First-principles data

Compound, System, Theory, Remark, Binding energy (positive if bound) relative to interstitial H 6.8 Å into the 4H-SiC (Fermi level at the VBM of 4H-SiC) [eV], Binding energy (positive if bound) relative to interstitial H 6.8 Å into the 4H-SiC (Fermi level at mid-gap of 4H-SiC) [eV], Binding energy (positive if bound) relative to interstitial H 6.8 Å into the 4H-SiC (Fermi level at the CBM of 4H-SiC) [eV]
a Si dangling bond (backed by three C) with added H near the interface of SiO2 on 4H-SiC(11-20), 0.8 Å into the 4H-SiC from interface 2, HSE06 hybrid DFT, one site in one model; a lower structure may be missing; this method missed its lab check, 0.29, 3.43, 2.29